Simulation summary

Ru$_4$IrGa$_5$ [P4/mmm, tetragonal] by r2SCAN -> unscreened plasma energy of free electrons 6.63 eV, least unscreened plasma energy over polarisations 5.87 eV, lowest plasmon 19.72 eV, sunlight absorbed by an opaque piece 39 %, daylight through a 10 nm film 42 %, width of hyperbolic range 0.00 eV
CaAg2As2 [I4/mmm] by r2SCAN -> unscreened plasma energy of free electrons 3.82 eV, least unscreened plasma energy over polarisations 3.46 eV, lowest plasmon 13.95 eV, plasmonic quality −ε1/ε2 at 633 nm 0.10, sunlight absorbed by an opaque piece 54 %, daylight through a 10 nm film 39 %
LaPd$_4$Si$_2$ [P4$_2$/mnm, tetragonal] by r2SCAN -> unscreened plasma energy of free electrons 3.56 eV, least unscreened plasma energy over polarisations 3.08 eV, lowest plasmon 14.08 eV, plasmonic quality −ε1/ε2 at 633 nm 0.22, sunlight absorbed by an opaque piece 40 %, daylight through a 10 nm film 29 %
Sc3NiAl3Ge2 [P-62m] by r2SCAN -> unscreened plasma energy of free electrons 3.23 eV, least unscreened plasma energy over polarisations 2.66 eV, lowest plasmon 16.21 eV, sunlight absorbed by an opaque piece 49 %, daylight through a 10 nm film 22 %, width of hyperbolic range 0.01 eV
ZrTa3Co2 [Fmm2] by r2SCAN -> unscreened plasma energy of free electrons 2.98 eV, least unscreened plasma energy over polarisations 2.65 eV, lowest plasmon 19.95 eV, plasmonic quality −ε1/ε2 at 633 nm 0.14, sunlight absorbed by an opaque piece 37 %, daylight through a 10 nm film 18 %
TaVW3 [Cmcm] by r2SCAN -> unscreened plasma energy of free electrons 6.62 eV, least unscreened plasma energy over polarisations 5.83 eV, lowest plasmon 15.37 eV, plasmonic quality −ε1/ε2 at 633 nm 0.08, sunlight absorbed by an opaque piece 36 %, daylight through a 10 nm film 19 %
Y$_3$AuGa$_3$Ge$_2$ [P$\bar{6}$2m, hexagonal] by r2SCAN -> unscreened plasma energy of free electrons 3.64 eV, least unscreened plasma energy over polarisations 3.18 eV, lowest plasmon 14.68 eV, sunlight absorbed by an opaque piece 43 %, daylight through a 10 nm film 18 %, width of hyperbolic range 0.00 eV
TiWMn$_2$ [P4/mmm, tetragonal] by r2SCAN -> unscreened plasma energy of free electrons 4.13 eV, least unscreened plasma energy over polarisations 3.83 eV, lowest plasmon 17.00 eV, sunlight absorbed by an opaque piece 41 %, daylight through a 10 nm film 9 %, width of hyperbolic range 0.00 eV
Mg$_{13}$Al$_{16}$ [I$\bar{4}$3m, cubic] by r2SCAN -> unscreened plasma energy of free electrons 3.90 eV, lowest plasmon 13.50 eV, plasmonic quality −ε1/ε2 at 633 nm 1.5, sunlight absorbed by an opaque piece 15 %, daylight through a 10 nm film 11 %, mean interband ε2 from 800 to 2500 nm 111
Ag$_2$Au$_3$Zn$_7$ [P2/m, monoclinic] by r2SCAN -> unscreened plasma energy of free electrons 7.16 eV, least unscreened plasma energy over polarisations 5.46 eV, lowest plasmon 10.56 eV, plasmonic quality −ε1/ε2 at 633 nm 0.60, sunlight absorbed by an opaque piece 26 %, daylight through a 10 nm film 18 %
Mg$_3$Ni$_2$Ga$_3$ [Cmcm, orthorhombic] by r2SCAN -> unscreened plasma energy of free electrons 5.57 eV, least unscreened plasma energy over polarisations 4.15 eV, lowest plasmon 14.10 eV, plasmonic quality −ε1/ε2 at 633 nm 0.74, sunlight absorbed by an opaque piece 30 %, daylight through a 10 nm film 29 %
Ca$_4$Au$_3$In [Pmmm, orthorhombic] by r2SCAN -> unscreened plasma energy of free electrons 4.86 eV, least unscreened plasma energy over polarisations 4.26 eV, lowest plasmon 2.32 eV, width of clear window above plasmon 0.00 eV, plasmonic quality −ε1/ε2 at 633 nm 1.9, sunlight absorbed by an opaque piece 28 %